With r²SCAN+rVV10, we obtain for the reaction O-H* + HfCp(NMe2)3 → O-Hf(C5H5)(NMe2)2* + HNMe2 (HfCp(NMe2)3 = (cyclopentadienyl)tris(dimethylamido)hafnium) at a full inhibitor layer of butylphosphonic acid (bound by BuPO3H2 + OH* → PC4H10O3* + H2O; 3.4 per nm²), less one molecule per cell, on amorphous SiO2 surface with an OH density of 4.1 nm⁻² (simulation cell cross-section 1.45 nm²) (remark: not checked against measurements; a spectator ligand has slipped on or left its metal; one patch of a glass that a learned potential made; the slab has a lower form) a TS energy relative to separated reactants of 0.08 eV, an activation barrier from the adsorbed state of 1.11 eV, a change in transition-state energy on inhibition, inhibited minus uninhibited, most favourable site on each surface of 1.67 eV, a reaction energy from the separated reactants to the adsorbed products of -0.28 eV and a net reaction energy with reactants and products at infinite separation of -0.33 eV.